Formula, Space group, System, Functional, Remark, Surface energy [J/m2]
(201)-oriented ScZr2Sb surface, P4_2/mmc, -, GGA-PBEsol, -, 1.46
(10-11)-oriented Zr2PbC surface, P6_3/mmc, -, GGA-PBEsol, -, 1.77
(210)-oriented La8InAl7O24 surface, Pm-3m, -, r²SCAN, may be polar, 1.73
(101)-oriented Cu8Au surface, I4/mmm, -, r²SCAN, -, 1.66
(211)-oriented WRu2Be surface, Fm-3m, -, r²SCAN, -, 3.42
(102)-oriented In6Te7 surface, P2_1/m, -, r2SCAN+rVV10, -, 0.33
(010)-oriented columbite-type zinc metavanadate surface, -, -, r²SCAN, -, 0.52
(10-1)-oriented Zr2IrZn surface, P2_1/m, -, r²SCAN, -, 1.49
(010)-oriented RhSi29N40 surface, Pm, -, r²SCAN, -, 2.45
Cu3Sn, P63/mmc, (11-20) surface, r²SCAN, perhaps lowered by a distortion, 1.10
(101)-oriented CuZn2GaTe4 surface, I-42m, -, r2SCAN+rVV10, -, 0.58
(131)-oriented CeRhZn2 surface, Cmcm, -, r²SCAN, -, 1.26